Computed values

According to rev-vdW-DF2, cleavage of iodine from surface-bound SiI3OH, with SiI2OH and I both staying adsorbed, on Mo3Si(110) terminated by silicon (remark: the barrier may be too low, as DFT didn't follow the whole path) has a length of the breaking Si-I bond in the transition state of 3.95 Å, a rigid-slab imaginary frequency at the first-order saddle point, given as a positive number of 23 cm^-1, a net Bader charge of the adsorbate at the transition state of -0.64 e and a ZPE difference between transition state and initial state of -0.02 eV.

According to LC-ωPBE-D3(BJ)/SMD//B3LYP-D4, Ga–O bond scission in Ga(OH)2(H2O)-OGa(OH)2(H2O), a molecular model of Ga2O3, via acidic hydrolysis with H3O⁺ in water (3 further explicit waters, etchant at 1 mol/L, hydrolysis) (remark: this method missed its lab check; includes the metal's uptake of water; the metal may hold too few waters; forms with a further bridge, which can be much lower, were left out) has a G_rel of the reactant complex (RC) at 25 °C, with the infinitely separated reactants set to zero of -8.2 kJ mol⁻¹, a free energy change from the separate reactants to the Ga-O bond-breaking transition state at 25 °C of 25.3 kJ mol⁻¹ and a G_rel of the product complex (25 °C, reference: infinitely separated reactants) of -0.3 kJ mol⁻¹.

According to PBE0-D3(BJ)//ωB97X-D3(BJ), gaseous SiPhCl2 (name: dichloro(phenyl)silicon) (remark: not checked against measurements) has a vertical ionization potential of 7.93 eV, an AIE of 6.84 eV, a vertical electron affinity (VEA) of 1.45 eV, an adiabatic electron affinity (EA_a) of 2.21 eV and a vertical detachment energy (VDE) of the anion of 3.05 eV.

At the LAK ΔSCF on r²SCAN geometries level, an In atom (with a share of the trapped electrons; neighbours O at 2.11, 2.23, 2.24, 2.32 and 2.32 Å; nearest metal In at 2.86 Å; 3.62 Å from the defect) at an O vacancy holding one H (charge -1; as H on metal; the missing O was bonded to 1 In and 2 Zn; nearest metals Zn at 1.9 Å, Zn at 2.3 Å, Zn at 2.9 Å, In at 2.9 Å and Zn at 3.3 Å) in amorphous In-Ga-Zn oxide (In:Ga:Zn = 1:1:2) (remark: not checked against measurements; a learned potential made the glass; it may ionize in a larger cell; metals trap two of the electrons, and in HSE06 such forms are almost never as stable as charge +1; includes a lasting rearrangement of the glass; without the cell's charged background, about 0.2 eV higher per unit of positive charge) shows an In 3d core-level shift (CLS) from the mean In binding energy in the pristine film of -0.59 eV.